Relaxed structures from a DFT study of N on O's site near the interface of amorphous Al2O3 on amorphous InGa3Zn2O8

They can include metastable forms and reference structures, such as a clean host or a free molecule. Learned potentials proposed many of the starting structures, and made any amorphous part.

A periodic cell (Al104Ga60In20NO315Zn40, charge +3, net moment 2 μB), relaxed in HSE06:
540
Lattice="11 11 0 -11 11 0 0 0 25.3497" pbc="T T T"
Ga -2.614 3.941 0.222
O -3.14 9.355 0.203
O 7.864 9.363 0.221
O 0.295 9.907 0.291
Ga -2.672 14.959 0.274
O 0.277 20.892 0.274
In 2.554 3.891 0.358
In 2.547 14.87 0.422
O 5.591 7.174 0.638
Zn -3.505 11.281 0.625
Zn -7.417 11.664 0.645
O -5.398 7.176 0.658
Zn 7.5 11.302 0.703
Zn 3.63 11.65 0.698
Ga -1.418 9.092 0.92
Ga -5.453 16.238 0.94
Ga -1.419 20.083 0.913
Ga 3.469 7.323 0.99
Ga 5.543 16.228 0.96
Ga 3.433 18.319 1.002
O 3.693 5.447 1.116
O -2.061 5.507 1.127
O -2.041 16.494 1.13
O 3.684 16.452 1.132
In -0.028 6.195 1.216
O 1.529 7.707 1.18
O -5.166 14.185 1.155
O 5.807 14.178 1.214
In -0.01 17.196 1.239
O 1.512 18.717 1.189
O -2.008 2.863 1.597
Zn -0.059 2.883 1.615
O -8.015 13.299 1.633
O -2.013 13.849 1.589
O 0.349 0.995 1.707
O -7.715 10.114 1.735
O 2.992 13.277 1.694
Zn -0.063 13.89 1.666
O 3.291 10.096 1.773
O 0.355 12.01 1.757
Zn 1.45 9.647 1.903
Zn -9.562 9.702 1.882
O -2.024 10.54 2.128
O 8.964 10.536 2.139
O 6.256 11.346 2.216
O -4.723 11.361 2.159
O 0.71 4.494 2.316
O -1.139 7.803 2.314
O 0.743 15.488 2.345
O -1.134 18.794 2.313
Ga -4.958 13.105 2.588
Ga 6.02 13.093 2.641
O -5.032 5.521 2.799
Zn -2.708 6.4 2.76
O -7.067 7.811 2.76
O 3.956 7.782 2.778
O -5.007 16.516 2.782
Zn -2.701 17.402 2.756
O -3.762 7.997 3.102
O 7.244 7.976 3.11
Ga -0.721 11.383 3.122
Ga 10.279 11.402 3.089
Zn -2.323 3.639 3.288
Zn -2.296 14.634 3.289
Ga -5.393 7.293 3.351
Ga 5.62 7.273 3.42
In -3.728 10.011 3.434
Ga -8.185 13.031 3.417
Ga -7.154 9.89 3.45
Ga 3.871 9.854 3.479
In 7.284 9.986 3.457
Ga 2.812 13 3.476
O 0.364 9.841 3.594
O 0.351 20.848 3.567
O -6.357 13.568 3.819
O 0.907 6.75 3.902
O -3.741 13.451 3.94
O 4.629 13.549 3.888
Zn -6.262 15.607 3.889
Zn 4.763 15.581 3.931
O 0.933 17.738 3.901
Ga -0.307 19.092 3.946
Ga 1.216 4.833 4.042
Ga -0.332 8.093 3.955
O 7.247 13.444 3.968
O -8.133 11.375 4.119
Ga 1.245 15.828 4.082
O 2.902 11.342 4.174
O -1.059 1.812 4.264
O -2.342 5.221 4.303
Zn 2.77 7.122 4.287
O -1.024 12.836 4.277
O -2.281 16.221 4.287
Zn 2.788 18.145 4.295
O 5.436 9.673 4.405
O -5.588 9.754 4.388
O 1.716 2.95 4.523
O 3.055 5.204 4.611
O 1.734 13.947 4.587
O 3.08 16.211 4.692
O -2.415 10.672 4.942
O -8.067 8.932 5.009
O 2.98 8.876 5.04
O 8.55 10.655 4.985
Zn 1.612 10.279 5.09
Zn -9.427 10.362 5.074
O 5.179 7.138 5.249
O -5.889 7.22 5.168
Ga -2.718 12.511 5.209
Ga 8.248 12.492 5.232
Ga -5.531 13.474 5.516
O -1.014 8.057 5.633
Ga 5.429 13.443 5.6
O -5.098 15.278 5.623
O -1.007 19.011 5.615
O 5.862 15.252 5.671
Zn -0.345 2.888 5.79
O 0.446 4.691 5.769
Zn -0.28 13.884 5.84
O 0.493 15.697 5.821
Ga 4.64 8.787 5.996
Ga -6.422 8.853 5.965
O -4.387 12.169 6.098
In -3.216 4.947 6.204
O 6.589 12.15 6.172
In -3.181 15.946 6.159
O -2.286 2.833 6.514
In 2.362 3.845 6.451
Zn 4.799 5.771 6.549
Zn -0.322 6.332 6.545
O -2.262 13.862 6.503
In 2.428 14.914 6.523
Zn 4.799 16.879 6.454
Zn -0.297 17.337 6.548
O 0.519 21.3 6.638
In 9.039 9.539 6.696
In -1.969 9.561 6.691
O 0.664 10.373 6.718
O -6.975 13.468 6.684
O 3.981 13.427 6.775
O 4.523 10.365 7.022
O -6.507 10.451 6.984
O 7.033 9.111 7.264
O -3.959 9.185 7.256
Ga -4.737 10.834 7.343
O 0.883 2.413 7.353
Ga 6.291 10.787 7.439
O -1.865 5.727 7.471
O 1.179 7.154 7.45
O 0.97 13.498 7.457
O -1.873 16.752 7.471
O 1.278 18.06 7.466
Zn 1.695 11.705 7.584
O 3.403 5.108 7.68
O -4.718 6.032 7.703
Zn -9.486 11.574 7.696
Ga 0.813 19.762 7.698
O -6.813 8.047 7.793
Ga 0.812 8.855 7.802
O 3.607 16.111 7.776
O -4.721 16.878 7.834
O 4.216 7.966 7.853
O -2.144 11.271 8.049
O 8.713 11.22 8.123
Ga -6.577 12.943 8.378
O -0.92 19.819 8.426
Zn 2.721 6.713 8.53
O -0.931 8.974 8.53
Ga 4.412 12.929 8.491
In -2.927 13.185 8.484
In 7.956 13.228 8.49
Ga 3.855 9.719 8.697
Ga -7.164 9.777 8.653
O -4.895 12.191 8.668
O 6.07 12.151 8.746
Zn 2.817 17.722 8.685
In -4.837 7.826 8.82
In 6.15 7.78 8.85
O -9.002 9.59 8.794
O 3.135 11.694 8.878
O -7.889 11.806 8.884
O 2.052 9.391 9.01
Ga 5.416 15.857 8.987
Ga 0.228 2.689 9.077
O -3.923 4.002 9.095
Ga 0.418 13.681 9.246
Ga -5.358 15.767 9.226
Zn -2.127 16.042 9.209
Zn -2.277 5.176 9.261
O -3.756 14.894 9.34
O -1.295 14.192 9.543
O -1.433 3.218 9.557
O -5.561 9.694 9.626
O -6.547 14.308 9.635
O 0.157 0.867 9.656
O 1.452 3.872 9.745
O 5.462 9.68 9.665
Ga -1.385 10.876 9.737
O 4.464 14.312 9.683
Ga 9.498 10.98 9.812
O 0.234 11.864 9.797
Ga -1.46 7.896 9.943
O 1.604 14.955 9.869
Ga -1.539 18.949 9.881
O -6.111 6.326 10.044
O -3.182 7.284 9.997
O -3.268 18.437 10.13
O 5.058 6.2 10.226
O -0.822 6.237 10.307
Zn -9.194 11.01 10.289
Zn 1.894 10.995 10.32
O -1.024 17.26 10.444
Zn -4.722 11.251 10.485
Ga 2.916 3.187 10.635
Zn 6.245 11.237 10.615
O -2.769 11.958 10.556
O 8.157 12.036 10.625
O 2.012 17.924 10.607
O 2.25 6.806 10.685
Ga 3.084 14.391 10.879
O -1.166 9.457 11.02
O -1.207 20.499 10.972
In 0.716 5.268 11.223
In 0.702 16.388 11.179
O -8.146 9.765 11.274
O 2.983 9.83 11.376
O -8.635 12.657 11.482
O 2.449 12.762 11.51
Ga 3.872 6.084 11.581
In -1.899 2.639 11.695
In -1.887 13.583 11.653
Zn -2.799 17.356 11.749
Zn -3.259 6.437 11.844
Ga 4.45 17.453 11.831
Ga 2.234 8.3 11.892
Ga 2.117 19.256 11.898
O 2.986 4.481 11.972
O -5.701 11.83 12.068
O 5.31 12.035 12.133
O 0.01 14.495 12.056
O 3.561 15.726 12.08
O -0.04 3.454 12.182
O -2.8 4.564 12.161
O -2.703 15.524 12.192
Zn -7.425 11.105 12.448
O -4.968 7.18 12.478
Zn 3.624 11.236 12.536
O -5.449 15.954 12.623
O -0.744 0.987 12.83
Ga 0.997 1.545 12.784
Ga 1.051 12.585 12.76
Ga -1.113 20.21 12.824
O 3.605 7.398 12.872
Ga -1.089 9.106 12.857
O -0.761 12.143 12.934
O -2.56 8.001 13.038
O 0.674 8.294 12.97
O 3.424 18.511 13.008
O -2.542 18.912 12.97
O 0.569 19.342 13.014
O 0.635 5.641 13.298
N -5.608 14.918 13.27
O 0.586 16.686 13.283
O -9.053 11.088 13.534
O 1.903 11.078 13.519
Ga -4.662 12.126 13.509
Ga 6.206 12.867 13.465
O -3.238 13.286 13.492
O 8.05 13.159 13.637
Zn 3.367 3.628 13.695
Ga -4.258 8.47 13.691
O 6.015 14.695 13.679
Al -3.18 4.164 13.841
Al -2.938 15.039 13.85
Al 0.236 15.055 13.797
Zn 4.162 15.187 13.8
Al 0.159 4.08 13.945
O 6.681 10.267 13.928
O 1.512 2.811 14.021
O 1.449 13.803 14.035
Ga 7.199 8.574 14.13
O -4.359 10.338 14.151
Al 0.724 7.056 14.28
Al 0.629 18.086 14.311
O -1.135 9.972 14.471
O 9.625 10.021 14.461
O -1.49 4.104 14.63
Ga 9.411 11.972 14.586
O -1.332 14.94 14.576
Al 3.807 7.462 14.668
Ga -1.252 11.839 14.715
O -3.52 5.686 14.8
O -3.485 16.476 14.783
Al -7.315 7.564 14.861
O 5.776 7.563 14.941
O 4.215 16.795 15.021
O 4.179 5.696 15.057
O 3.398 9.255 15.052
O -7.58 9.362 15.142
Al 2.057 10.483 15.144
O 2.146 6.872 15.239
O -5.189 7.742 15.176
Al -8.945 10.528 15.171
O -5.459 12.471 15.222
O 5.552 12.47 15.209
O -0.637 7.285 15.341
O 2.044 17.832 15.276
O -0.757 18.348 15.364
Al 6.497 10.993 15.498
O 3.335 14.498 15.543
Al -5.141 16.704 15.547
O 3.281 3.435 15.663
Al -5.12 5.893 15.659
Al -2.215 6.529 15.743
O -0.429 2 15.798
O 0.881 4.353 15.788
Al 1.617 13.524 15.821
Al -2.312 17.534 15.793
Al 1.494 2.55 15.883
Al 2.586 5.204 15.885
O 8.073 8.277 15.901
Al -4.445 11.146 15.932
O -2.667 11.459 15.906
O 0.87 15.311 15.864
Al 2.554 16.183 15.874
Al -0.954 8.977 16.003
O 8.133 11.438 15.999
O 2.44 11.96 16.037
O -0.266 12.9 15.973
Al -1.029 20.067 15.994
O 0.71 20.679 15.992
O 0.759 9.677 16.081
O -8.685 11.995 16.101
O -2.663 8.263 16.161
Al 4.828 13.785 16.238
Al -6.223 13.706 16.299
Al -1.219 3.598 16.397
Al -0.934 14.686 16.361
O 5.743 9.794 16.497
O -5.11 15.088 16.486
O 5.833 15.224 16.502
Al 4.086 9.359 16.684
O -5.236 9.824 16.737
Al 6.377 8.13 16.811
Al -4.327 8.258 16.832
Al -6.911 9.369 16.816
O -2.632 14.031 16.785
O -1.982 5.231 16.946
O -1.832 16.271 16.915
O -2.9 2.927 16.971
O -6.988 7.649 17.011
O 4.331 7.686 17.129
O -4.169 17.342 17.064
O -4.262 6.422 17.212
Al -3.531 15.469 17.275
Al -3.649 4.495 17.381
Al -2.623 12.429 17.374
Al 8.021 12.284 17.546
O 2.673 5.362 17.627
O 2.995 10.196 17.643
O 2.648 16.32 17.614
O -8.094 10.224 17.68
O -4.272 12.048 17.729
O 4.42 13.003 17.719
Al 1.157 20.662 17.736
O 1.583 2.631 17.801
Al 1.259 9.631 17.806
O -6.689 12.945 17.84
O 1.716 13.591 17.773
Al 2.829 12.029 17.93
Al -8.334 12.041 18.022
O -0.818 20.175 17.978
O -0.673 9.141 18.131
O -0.642 3.516 18.172
Al 3.042 7.013 18.191
O 1.554 7.961 18.237
O -0.494 14.512 18.198
Al 2.869 17.992 18.169
O 1.417 19 18.231
O 6.593 11.591 18.304
Al 1.316 4.387 18.392
Al 1.328 15.341 18.395
O 6.919 8.485 18.453
O -10.149 11.248 18.497
O -1.447 11.895 18.523
O 9.399 11.917 18.54
Al 0.129 12.838 18.52
Al -0.048 1.876 18.588
O 0.22 5.752 18.58
O -4.069 8.494 18.573
O 1.053 11.235 18.579
O 0.271 16.749 18.641
Al -1.398 16.084 18.929
Al -3.62 17.814 18.945
Al -1.434 5.089 18.963
Al -3.651 6.797 19.005
Al -0.125 7.45 18.978
Al -5.367 12.655 18.985
O -3.338 15.805 19.005
O -1.883 17.893 19.047
Al -0.153 18.441 18.99
O -3.411 4.826 19.106
O -1.897 6.887 19.112
Al -1.413 10.302 19.35
Al 9.575 10.317 19.31
Al 5.244 12.541 19.251
Al 6.481 10.035 19.398
O -6.344 9.26 19.628
O 4.834 9.336 19.663
Al -4.607 9.733 19.748
O 3.527 11.903 19.685
O 3.61 6.788 19.815
O 3.494 17.75 19.784
O -8.058 11.824 19.852
O 1.99 4.266 20.092
O -4.981 6.42 20.144
O 6.091 6.404 20.079
O -4.747 13.886 20.122
O 6.089 13.898 20.149
O 1.996 15.213 20.101
O 8.087 10.059 20.179
O -2.912 10.179 20.203
O 0.617 12.903 20.242
O 0.483 1.947 20.267
O -5.165 11.454 20.26
Al -9.825 11.199 20.407
Al 1.116 11.161 20.477
Al -4.725 15.67 20.537
Al -6.119 7.748 20.624
O -8.929 9.577 20.568
O 2.194 9.734 20.58
Al -7.326 10.378 20.604
O 5.865 11.45 20.628
Al 6.228 15.677 20.563
O -1.112 4.716 20.678
O 0.317 7.494 20.686
Al 5.043 7.815 20.655
Al 3.878 10.422 20.697
O -1.126 15.729 20.656
O 0.22 18.455 20.723
O -0.428 21.356 20.716
O -0.438 10.351 20.783
Al 3.071 5.49 20.851
Al 3.025 16.454 20.858
Al 1.399 3.023 21.245
O 4.502 4.543 21.335
O -4.618 8.736 21.327
Al 1.421 14.005 21.28
O 4.462 15.57 21.406
Al 1.837 8.158 21.549
Al -4.26 12.681 21.511
Al 6.702 12.8 21.497
Al 0.119 16.796 21.544
Al 0.168 5.823 21.553
O 6.404 8.574 21.565
Al 1.77 19.094 21.562
O 1.934 6.264 21.945
O -7.336 8.149 21.907
O 3.706 8.259 21.879
Al 7.749 9.568 21.858
Al -3.237 9.654 21.89
O 1.867 17.207 21.947
O -3.704 4.86 22.038
O 8.371 13.341 21.983
O -2.594 13.369 21.969
O -3.694 15.886 22.03
Al -2.019 4.192 22.138
Al -2.02 15.226 22.11
O -9.864 11.386 22.221
O 1.138 11.428 22.269
O -8.231 13.469 22.274
O 2.79 13.455 22.295
O 0.516 4.008 22.384
O -6.994 10.916 22.367
O 0.461 14.938 22.39
O 4.033 10.944 22.48
Al -0.24 21.178 22.523
Al -0.25 10.231 22.606
O -3.977 11.121 22.633
Al -6.75 14.359 22.627
O -1.797 9.119 22.746
Al 4.251 14.368 22.686
O -1.77 20.033 22.675
O -1.097 6.068 22.768
O 7.235 11.09 22.833
O -5.275 13.42 22.788
O -1.135 16.94 22.831
O 5.734 13.427 22.857
O 0.918 8.858 23.043
Al -8.411 11.818 22.993
O 0.906 19.81 23.046
Al 2.606 11.82 23.061
O 5.089 6.404 23.315
Al -4.314 5.751 23.445
O -5.875 6.394 23.351
Al -5.573 10.792 23.445
Al -4.338 16.793 23.418
Al -1.644 7.501 23.538
Al -6.721 7.872 23.504
Al 4.301 7.922 23.479
Al 5.5 10.816 23.508
Al 8.559 12.342 23.463
Al -1.651 18.461 23.532
Al -2.164 12.789 23.595
O 10.068 11.466 23.838
O -1.66 3.793 23.941
O -0.892 11.574 23.905
O -3.33 7.135 23.977
O -5.505 9.117 24.036
O -1.648 14.603 23.966
O -3.331 18.13 24.007
Al 0.105 3.977 24.057
O 5.483 9.15 24.11
Al 0.128 14.98 24.08
O -6.842 14.483 24.387
O 4.143 14.473 24.44
O 2.978 8.023 24.638
O -8.832 11.527 24.648
O 2.194 11.545 24.711
Al -5.223 13.553 24.721
O 2.965 19.01 24.652
O -4.292 4.587 24.838
Al 1.149 8.403 24.784
O -5.837 11.828 24.849
O -3.423 12.894 24.834
Al 5.798 13.579 24.784
O -4.272 15.622 24.808
Al 1.126 19.393 24.787
O 5.213 11.843 24.916
O 7.611 12.896 24.863
O 0.59 2.59 25.036
O 0.987 5.154 25.002
O -0.645 7.728 24.986
Al -4.343 8.185 25.023
Al 6.662 8.199 25.037
O 0.99 16.165 25.014
O -0.653 18.696 24.98
O 0.632 13.616 25.09
Al 0.459 0.743 25.18
Al 0.499 11.759 25.259
